{"formula": "SnIrLa", "sg": "Pnma, no. 62", "xc": "DFT-r2SCAN", "mass density [g cm⁻³]": 10.70, "formation energy with respect to competing phases [meV/atom]": 16, "atomisation energy per atom [eV atom⁻¹]": 5.64, "total DOS at the Fermi energy [per eV per atom]": 0.56}
{"formula": "2H-lead(II) iodide", "xc": "r2SCAN+rVV10", "mass density [g cm⁻³]": 6.03, "formation energy with respect to competing phases [meV/atom]": -732, "atomisation energy per atom [eV atom⁻¹]": 2.74, "experiment": "density = 6.3 g/cm³ (single crystal), cohesive energy = 139.7 kcal/mol"}
{"formula": "InMgLiF6", "sg": "P321, no. 150", "xc": "r2SCAN+rVV10", "mass density [g cm⁻³]": 4.22, "formation energy with respect to competing phases [meV/atom]": 31, "atomisation energy per atom [eV atom⁻¹]": 4.52}
{"formula": "rubidium zirconate (Rb2ZrO3)", "sg": "C2/m, no. 12", "xc": "r2SCAN+rVV10", "mass density [g cm⁻³]": 5.12, "formation energy with respect to competing phases [meV/atom]": 74, "atomisation energy per atom [eV atom⁻¹]": 5.34}
{"formula": "NiCeC2", "sg": "Amm2, no. 38", "xc": "DFT-r2SCAN", "mass density [g cm⁻³]": 7.02, "formation energy with respect to competing phases [meV/atom]": -46, "atomisation energy per atom [eV atom⁻¹]": 6.30}
{"formula": "SiH2P2O6", "sg": "P-3, no. 147", "xc": "r2SCAN+rVV10", "mass density [g cm⁻³]": 2.80, "formation energy with respect to competing phases [meV/atom]": -2, "atomisation energy per atom [eV atom⁻¹]": 5.10}
{"formula": "PbPd2Mg", "sg": "Fm-3m, no. 225", "xc": "DFT-r2SCAN", "mass density [g cm⁻³]": 10.39, "formation energy with respect to competing phases [meV/atom]": 38, "atomisation energy per atom [eV atom⁻¹]": 3.65, "total DOS at the Fermi energy [per eV per atom]": 0.40}
{"formula": "LiAc4AsTe4", "sg": "R-3m", "xc": "DFT-r2SCAN", "mass density [g cm⁻³]": 7.04, "atomisation energy per atom [eV atom⁻¹]": 4.49, "total DOS at the Fermi energy [per eV per atom]": 0.33}
{"formula": "Re3IrLi4O8F16", "sg": "Pmm2, no. 25", "xc": "r2SCAN+rVV10", "mass density [g cm⁻³]": 5.32, "formation energy with respect to competing phases [meV/atom]": 16, "atomisation energy per atom [eV atom⁻¹]": 4.56}
{"formula": "BiSrO2Cl", "sg": "Cmcm, no. 63", "xc": "r2SCAN+rVV10", "mass density [g cm⁻³]": 6.18, "formation energy with respect to competing phases [meV/atom]": -56, "atomisation energy per atom [eV atom⁻¹]": 4.60}
{"formula": "sodium metaborate (NaBO2)", "sg": "I-42d, no. 122", "xc": "DFT-r2SCAN", "mass density [g cm⁻³]": 3.24, "formation energy with respect to competing phases [meV/atom]": 75, "atomisation energy per atom [eV atom⁻¹]": 5.60, "experiment": "NaBO2 (R-3c): density = 2464 kg/m³ (298 K)"}
{"formula": "WTaSi4", "sg": "P6_422, no. 181", "xc": "DFT-r2SCAN", "mass density [g cm⁻³]": 9.54, "formation energy with respect to competing phases [meV/atom]": 42, "atomisation energy per atom [eV atom⁻¹]": 6.11, "total DOS at the Fermi energy [per eV per atom]": 0.22}
{"formula": "lead hexachloroplatinate (PbPtCl6)", "sg": "R-3, no. 148", "xc": "r2SCAN+rVV10", "mass density [g cm⁻³]": 5.08, "formation energy with respect to competing phases [meV/atom]": 59, "atomisation energy per atom [eV atom⁻¹]": 3.08}
{"formula": "LiCaHfPd", "sg": "P4/nmm", "xc": "DFT-PBEsol", "mass density [g cm⁻³]": 6.24, "total DOS at the Fermi energy [per eV per atom]": 0.61}
{"formula": "RhScSr3O6", "sg": "R-3c, no. 167", "xc": "DFT (LDA)", "mass density [g cm⁻³]": 5.96}
{"formula": "Ru4SiP", "sg": "Pmc2_1, no. 26", "xc": "DFT-r2SCAN", "mass density [g cm⁻³]": 9.71, "formation energy with respect to competing phases [meV/atom]": 26, "atomisation energy per atom [eV atom⁻¹]": 5.97, "total DOS at the Fermi energy [per eV per atom]": 0.70}